Calculated properties

transition-state theory with Eckart tunneling on PBE0-D3(BJ)//ωB97X-D3(BJ) gives the gas-phase protolysis Ti(CH3)Cl3 + (CH3)2NNH2 → Ti(CH3N(CH3)NH)Cl3 + CH4 (remark: the same calculation in ωB97M-V missed its lab check on rates) a log10 of the rate constant in cm³ molecule⁻¹ s⁻¹ (100 °C, high-pressure limit) of -19.6, a log10 of the rate constant in cm³ molecule⁻¹ s⁻¹ (200 °C, high-pressure limit) of -18.9, a log10 of the rate constant in cm³ molecule⁻¹ s⁻¹ (300 °C, high-pressure limit) of -18.4 and a log10 of the rate constant in cm³ molecule⁻¹ s⁻¹ (400 °C, high-pressure limit) of -18.0.

transition-state theory with Eckart tunneling on PW6B95-D3(BJ)//ωB97X-D3(BJ) predicts that the gas-phase formation of SiH(OCH<sub>3</sub>)<sub>3</sub> and GeH<sub>3</sub>OCH<sub>3</sub> from Si(OCH<sub>3</sub>)<sub>4</sub> and GeH<sub>4</sub> via ligand exchange (remark: not checked against measurements) has a log10 of the rate constant in cm³ molecule⁻¹ s⁻¹ (100 °C, high-pressure limit) of -35.8, a log10 of the rate constant in cm³ molecule⁻¹ s⁻¹ (200 °C, high-pressure limit) of -31.2, a log10 of the rate constant in cm³ molecule⁻¹ s⁻¹ (300 °C, high-pressure limit) of -28.2 and a log10 of the rate constant in cm³ molecule⁻¹ s⁻¹ (400 °C, high-pressure limit) of -26.1.

transition-state theory with Eckart tunneling on PW6B95-D3(BJ)//ωB97X-D3(BJ) predicts that Si(CH<sub>3</sub>)<sub>4</sub> + HI → SiI(CH<sub>3</sub>)<sub>3</sub> + CH<sub>4</sub> (gas-phase protonolysis) (remark: the same calculation in ωB97M-V missed its lab check on rates) has a log10 of the rate constant in cm³ molecule⁻¹ s⁻¹ (100 °C, high-pressure limit) of -31.2, a log10 of the rate constant in cm³ molecule⁻¹ s⁻¹ (200 °C, high-pressure limit) of -27.2, a log10 of the rate constant in cm³ molecule⁻¹ s⁻¹ (300 °C, high-pressure limit) of -24.7 and a log10 of the rate constant in cm³ molecule⁻¹ s⁻¹ (400 °C, high-pressure limit) of -22.9.

transition-state theory with Eckart tunneling on PW6B95-D3(BJ)//ωB97X-D3(BJ) gives the gas-phase formation of Hf(CH<sub>3</sub>)Cl<sub>3</sub> and In(CH<sub>3</sub>)<sub>2</sub>Cl from HfCl<sub>4</sub> and In(CH<sub>3</sub>)<sub>3</sub> via ligand exchange (remark: not checked against measurements; overstated, as the saddle lies below the reactants) a log10 of the rate constant in cm³ molecule⁻¹ s⁻¹ (100 °C, high-pressure limit) of -12.5, a log10 of the rate constant in cm³ molecule⁻¹ s⁻¹ (200 °C, high-pressure limit) of -12.8, a log10 of the rate constant in cm³ molecule⁻¹ s⁻¹ (300 °C, high-pressure limit) of -13.1 and a log10 of the rate constant in cm³ molecule⁻¹ s⁻¹ (400 °C, high-pressure limit) of -13.3.

transition-state theory with Eckart tunneling on ωB97M-V//ωB97X-D3(BJ) predicts that gas-phase protolytic ligand exchange between RhCl3 and (CH3)2NNH2 forming Rh(CH3N(CH3)NH)Cl2 and HCl (remark: this method missed its lab check on rates; in ωB97M-V at 300 °C it's limited by collisions, so only an upper bound; a ground state's spin is unsure; overstated, as the saddle lies below the reactants) has a log10 of the rate constant in cm³ molecule⁻¹ s⁻¹ (100 °C, high-pressure limit) of -9.5, a log10 of the rate constant in cm³ molecule⁻¹ s⁻¹ (200 °C, high-pressure limit) of -9.4, a log10 of the rate constant in cm³ molecule⁻¹ s⁻¹ (300 °C, high-pressure limit) of -9.4 and a log10 of the rate constant in cm³ molecule⁻¹ s⁻¹ (400 °C, high-pressure limit) of -9.4.

transition-state theory with Eckart tunneling on PBE0-D3(BJ)//ωB97X-D3(BJ) predicts that the gas-phase ligand exchange TiHI3 + SiH4 → TiH2I2 + SiH3I (remark: not checked against measurements) has a log10 of the rate constant in cm³ molecule⁻¹ s⁻¹ (100 °C, high-pressure limit) of -24.4, a log10 of the rate constant in cm³ molecule⁻¹ s⁻¹ (200 °C, high-pressure limit) of -21.0, a log10 of the rate constant in cm³ molecule⁻¹ s⁻¹ (300 °C, high-pressure limit) of -19.4 and a log10 of the rate constant in cm³ molecule⁻¹ s⁻¹ (400 °C, high-pressure limit) of -18.5.

transition-state theory with Eckart tunneling on PW6B95-D3(BJ)//ωB97X-D3(BJ) gives the gas-phase abstraction WH2Cp2 + CF3 → WHCp2 + CHF3 (remark: not checked against measurements; overstated, as the saddle lies below the reactants; strong spin-orbit coupling is left out) a log10 of the rate constant in cm³ molecule⁻¹ s⁻¹ (100 °C, high-pressure limit) of -12.7, a log10 of the rate constant in cm³ molecule⁻¹ s⁻¹ (200 °C, high-pressure limit) of -13.1, a log10 of the rate constant in cm³ molecule⁻¹ s⁻¹ (300 °C, high-pressure limit) of -13.3 and a log10 of the rate constant in cm³ molecule⁻¹ s⁻¹ (400 °C, high-pressure limit) of -13.5.

transition-state theory with Eckart tunneling on PBE0-D3(BJ)//ωB97X-D3(BJ) predicts that the gas-phase Cp protonolysis CpTa(CO)4 + HBr → TaBr(CO)<sub>4</sub> + CpH (remark: the same calculation in ωB97M-V missed its lab check on rates) has a log10 of the rate constant in cm³ molecule⁻¹ s⁻¹ (100 °C, high-pressure limit) of -32.4, a log10 of the rate constant in cm³ molecule⁻¹ s⁻¹ (200 °C, high-pressure limit) of -28.5, a log10 of the rate constant in cm³ molecule⁻¹ s⁻¹ (300 °C, high-pressure limit) of -25.9 and a log10 of the rate constant in cm³ molecule⁻¹ s⁻¹ (400 °C, high-pressure limit) of -24.0.

transition-state theory with Eckart tunneling on PW6B95-D3(BJ)//ωB97X-D3(BJ) gives the gas-phase silylation Sc(Me-amd)3 + SiH4 → Sc(Me-amd)2(SiH3) + HMe-amd (HMe-amd: N,N'-dimethylacetamidine, Me-amd: N,N'-dimethylacetamidinate) (remark: not checked against measurements) a log10 of the rate constant in cm³ molecule⁻¹ s⁻¹ (100 °C, high-pressure limit) of -28.5, a log10 of the rate constant in cm³ molecule⁻¹ s⁻¹ (200 °C, high-pressure limit) of -24.0, a log10 of the rate constant in cm³ molecule⁻¹ s⁻¹ (300 °C, high-pressure limit) of -22.0 and a log10 of the rate constant in cm³ molecule⁻¹ s⁻¹ (400 °C, high-pressure limit) of -20.6.

transition-state theory with Eckart tunneling on PBE0-D3(BJ)//ωB97X-D3(BJ) predicts that the gas-phase protolysis CrO2Cl2 + CH3OH → CrO2(CH3O)Cl + HCl (remark: the same calculation in ωB97M-V missed its lab check on rates) has a log10 of the rate constant in cm³ molecule⁻¹ s⁻¹ (100 °C, high-pressure limit) of -21.8, a log10 of the rate constant in cm³ molecule⁻¹ s⁻¹ (200 °C, high-pressure limit) of -20.2, a log10 of the rate constant in cm³ molecule⁻¹ s⁻¹ (300 °C, high-pressure limit) of -19.2 and a log10 of the rate constant in cm³ molecule⁻¹ s⁻¹ (400 °C, high-pressure limit) of -18.4.

transition-state theory with Eckart tunneling on PBE0-D3(BJ)//ωB97X-D3(BJ) predicts that the gas-phase ligand exchange CoCl2 + SiH2Cl2 → CoHCl + SiHCl3 (remark: not checked against measurements) has a log10 of the rate constant in cm³ molecule⁻¹ s⁻¹ (100 °C, high-pressure limit) of -20.0, a log10 of the rate constant in cm³ molecule⁻¹ s⁻¹ (200 °C, high-pressure limit) of -18.7, a log10 of the rate constant in cm³ molecule⁻¹ s⁻¹ (300 °C, high-pressure limit) of -17.8 and a log10 of the rate constant in cm³ molecule⁻¹ s⁻¹ (400 °C, high-pressure limit) of -17.2.

transition-state theory with Eckart tunneling on r2SCAN-D4//ωB97X-D3(BJ) predicts that the formation of IrH(SiH<sub>3</sub>)<sub>2</sub>(CO)<sub>3</sub> from IrH(CO)<sub>3</sub> and Si<sub>2</sub>H<sub>6</sub> by gas-phase oxidative addition (remark: the same calculation in ωB97M-V missed its lab check on rates; may be far slower at low pressure) has a log10 of the rate constant in cm³ molecule⁻¹ s⁻¹ (100 °C, high-pressure limit) of -15.8, a log10 of the rate constant in cm³ molecule⁻¹ s⁻¹ (200 °C, high-pressure limit) of -15.5, a log10 of the rate constant in cm³ molecule⁻¹ s⁻¹ (300 °C, high-pressure limit) of -15.4 and a log10 of the rate constant in cm³ molecule⁻¹ s⁻¹ (400 °C, high-pressure limit) of -15.2.

transition-state theory with Eckart tunneling on PBE0-D3(BJ)//ωB97X-D3(BJ) gives the gas-phase protolysis AlH(CH3)2 + CH3CH2OH → Al(CH3CH2O)(CH3)2 + H2 (remark: the same calculation in ωB97M-V missed its lab check on rates; overstated, as the saddle lies below the reactants) a log10 of the rate constant in cm³ molecule⁻¹ s⁻¹ (100 °C, high-pressure limit) of -9.6, a log10 of the rate constant in cm³ molecule⁻¹ s⁻¹ (200 °C, high-pressure limit) of -10.5, a log10 of the rate constant in cm³ molecule⁻¹ s⁻¹ (300 °C, high-pressure limit) of -11.2 and a log10 of the rate constant in cm³ molecule⁻¹ s⁻¹ (400 °C, high-pressure limit) of -11.6.

transition-state theory with Eckart tunneling on CCSD(T)//ωB97X-D3(BJ) predicts that the gas-phase formation of BBr(CH<sub>3</sub>)<sub>2</sub> and Al(CH<sub>3</sub>)<sub>2</sub>Br from BBr<sub>2</sub>CH<sub>3</sub> and Al(CH<sub>3</sub>)<sub>3</sub> via ligand exchange (remark: not checked against measurements; overstated, as the saddle lies below the reactants; its basis overbinds saddles with such heavy atoms, so the barrier is probably too low) has a log10 of the rate constant in cm³ molecule⁻¹ s⁻¹ (100 °C, high-pressure limit) of -15.0, a log10 of the rate constant in cm³ molecule⁻¹ s⁻¹ (200 °C, high-pressure limit) of -15.0, a log10 of the rate constant in cm³ molecule⁻¹ s⁻¹ (300 °C, high-pressure limit) of -14.9 and a log10 of the rate constant in cm³ molecule⁻¹ s⁻¹ (400 °C, high-pressure limit) of -14.9.

transition-state theory with Eckart tunneling on ωB97M-V//ωB97X-D3(BJ) predicts that SnClF + HF → SnF<sub>2</sub> + HCl (gas-phase protonolysis) (remark: this method missed its lab check on rates; overstated, as the saddle lies below the reactants) has a log10 of the rate constant in cm³ molecule⁻¹ s⁻¹ (100 °C, high-pressure limit) of -12.4, a log10 of the rate constant in cm³ molecule⁻¹ s⁻¹ (200 °C, high-pressure limit) of -12.4, a log10 of the rate constant in cm³ molecule⁻¹ s⁻¹ (300 °C, high-pressure limit) of -12.5 and a log10 of the rate constant in cm³ molecule⁻¹ s⁻¹ (400 °C, high-pressure limit) of -12.5.

transition-state theory with Eckart tunneling on ωB97M-V//ωB97X-D3(BJ) predicts that the gas-phase protolysis Hf(N(CH3)2)3Cp + N2H4 → Hf(N(CH3)2)3(NH2NH) + CpH (remark: this method missed its lab check on rates) has a log10 of the rate constant in cm³ molecule⁻¹ s⁻¹ (100 °C, high-pressure limit) of -26.9, a log10 of the rate constant in cm³ molecule⁻¹ s⁻¹ (200 °C, high-pressure limit) of -24.5, a log10 of the rate constant in cm³ molecule⁻¹ s⁻¹ (300 °C, high-pressure limit) of -22.8 and a log10 of the rate constant in cm³ molecule⁻¹ s⁻¹ (400 °C, high-pressure limit) of -21.6.

transition-state theory with Eckart tunneling on PW6B95-D3(BJ)//ωB97X-D3(BJ) predicts that the formation of RuH(CH<sub>3</sub>)(PF<sub>3</sub>)<sub>4</sub> from Ru(PF<sub>3</sub>)<sub>4</sub> and CH<sub>4</sub> by gas-phase oxidative addition (remark: the same calculation in ωB97M-V missed its lab check on rates; may be far slower at low pressure) has a log10 of the rate constant in cm³ molecule⁻¹ s⁻¹ (100 °C, high-pressure limit) of -18.4, a log10 of the rate constant in cm³ molecule⁻¹ s⁻¹ (200 °C, high-pressure limit) of -17.4, a log10 of the rate constant in cm³ molecule⁻¹ s⁻¹ (300 °C, high-pressure limit) of -16.6 and a log10 of the rate constant in cm³ molecule⁻¹ s⁻¹ (400 °C, high-pressure limit) of -16.1.

transition-state theory with Eckart tunneling on PW6B95-D3(BJ)//ωB97X-D3(BJ) predicts that gas-phase abstraction from Hf(CH<sub>3</sub>O)<sub>4</sub> by atomic fluorine to form Hf(CH<sub>3</sub>O)<sub>3</sub>(HCHO) and HF (remark: not checked against measurements; in ωB97M-V at 300 °C it's limited by collisions, so only an upper bound; overstated, as the saddle lies below the reactants) has a log10 of the rate constant in cm³ molecule⁻¹ s⁻¹ (100 °C, high-pressure limit) of -9.3, a log10 of the rate constant in cm³ molecule⁻¹ s⁻¹ (200 °C, high-pressure limit) of -9.2, a log10 of the rate constant in cm³ molecule⁻¹ s⁻¹ (300 °C, high-pressure limit) of -9.2 and a log10 of the rate constant in cm³ molecule⁻¹ s⁻¹ (400 °C, high-pressure limit) of -9.2.

transition-state theory with Eckart tunneling on PBE0-D3(BJ)//ωB97X-D3(BJ) predicts that the gas-phase abstraction MoH2(EtCp)2 + OH → MoH2(cyclo[C(CHCH3)CHCHCHCH])(EtCp) + H2O (remark: not checked against measurements; overstated, as the saddle lies below the reactants) has a log10 of the rate constant in cm³ molecule⁻¹ s⁻¹ (100 °C, high-pressure limit) of -9.3, a log10 of the rate constant in cm³ molecule⁻¹ s⁻¹ (200 °C, high-pressure limit) of -9.2, a log10 of the rate constant in cm³ molecule⁻¹ s⁻¹ (300 °C, high-pressure limit) of -9.3 and a log10 of the rate constant in cm³ molecule⁻¹ s⁻¹ (400 °C, high-pressure limit) of -9.5.

transition-state theory with Eckart tunneling on ωB97M-V//ωB97X-D3(BJ) predicts that the gas-phase protolysis Mo((CH3)3CN)2(N(CH3)2)2 + CH3OH → Mo((CH3)3CN)2(N(CH3)2)(CH3O) + HN(CH3)2 (remark: this method missed its lab check on rates) has a log10 of the rate constant in cm³ molecule⁻¹ s⁻¹ (100 °C, high-pressure limit) of -16.7, a log10 of the rate constant in cm³ molecule⁻¹ s⁻¹ (200 °C, high-pressure limit) of -16.5, a log10 of the rate constant in cm³ molecule⁻¹ s⁻¹ (300 °C, high-pressure limit) of -16.4 and a log10 of the rate constant in cm³ molecule⁻¹ s⁻¹ (400 °C, high-pressure limit) of -16.2.

transition-state theory with Eckart tunneling on ωB97M-V//ωB97X-D3(BJ) gives the gas-phase formation of BBr<sub>2</sub>I and SiH<sub>2</sub>BrI from BBr<sub>3</sub> and SiH<sub>2</sub>I<sub>2</sub> via ligand exchange (remark: not checked against measurements) a log10 of the rate constant in cm³ molecule⁻¹ s⁻¹ (100 °C, high-pressure limit) of -31.3, a log10 of the rate constant in cm³ molecule⁻¹ s⁻¹ (200 °C, high-pressure limit) of -27.9, a log10 of the rate constant in cm³ molecule⁻¹ s⁻¹ (300 °C, high-pressure limit) of -25.7 and a log10 of the rate constant in cm³ molecule⁻¹ s⁻¹ (400 °C, high-pressure limit) of -24.1.

transition-state theory with Eckart tunneling on PW6B95-D3(BJ)//ωB97X-D3(BJ) gives the gas-phase oxidative addition Mo(EtCp)2 + CH4 → MoH(EtCp)2(CH3) (remark: the same calculation in ωB97M-V missed its lab check on rates; needs a change of spin, so may be far slower; another path, which needs no crossing of spins, may set the rate; may be far slower at low pressure) a log10 of the rate constant in cm³ molecule⁻¹ s⁻¹ (100 °C, singlet path, high-pressure limit) of -22.3, a log10 of the rate constant in cm³ molecule⁻¹ s⁻¹ (200 °C, singlet path, high-pressure limit) of -20.7, a log10 of the rate constant in cm³ molecule⁻¹ s⁻¹ (300 °C, singlet path, high-pressure limit) of -19.5 and a log10 of the rate constant in cm³ molecule⁻¹ s⁻¹ (400 °C, singlet path, high-pressure limit) of -18.7.

transition-state theory with Eckart tunneling on PW6B95-D3(BJ)//ωB97X-D3(BJ) predicts that the gas-phase ligand exchange TaH3Cp2 + AlH3 → TaH4Cp + AlH2Cp (remark: not checked against measurements; in ωB97M-V at 300 °C it's limited by the products' separation, so only an upper bound; part of the path wasn't followed, so the barrier may be higher) has a log10 of the rate constant in cm³ molecule⁻¹ s⁻¹ (100 °C, high-pressure limit) of -31.9, a log10 of the rate constant in cm³ molecule⁻¹ s⁻¹ (200 °C, high-pressure limit) of -26.4, a log10 of the rate constant in cm³ molecule⁻¹ s⁻¹ (300 °C, high-pressure limit) of -22.8 and a log10 of the rate constant in cm³ molecule⁻¹ s⁻¹ (400 °C, high-pressure limit) of -20.2.

transition-state theory with Eckart tunneling on ωB97M-V//ωB97X-D3(BJ) (ωB97X-V for some structures) predicts that the gas-phase reaction Ru(cymene) + C6H5OH → RuH(OC6H5)(cymene) (second reactant: a molecular model of a phenolic hydroxyl; surface modeled: an oxidised carbon mask, or a resist; cymene: p-cymene) (remark: not checked against measurements; another of the model's groups binds in the highest saddle, which may lie too low; needs a change of spin, so may be far slower; another path, which needs no crossing of spins, may set the rate; overstated, as the saddle lies below the reactants) has a log10 of the rate constant in cm³ molecule⁻¹ s⁻¹ (100 °C, singlet path, high-pressure limit) of -9.9, a log10 of the rate constant in cm³ molecule⁻¹ s⁻¹ (200 °C, singlet path, high-pressure limit) of -11.3, a log10 of the rate constant in cm³ molecule⁻¹ s⁻¹ (300 °C, singlet path, high-pressure limit) of -12.3 and a log10 of the rate constant in cm³ molecule⁻¹ s⁻¹ (400 °C, singlet path, high-pressure limit) of -13.0.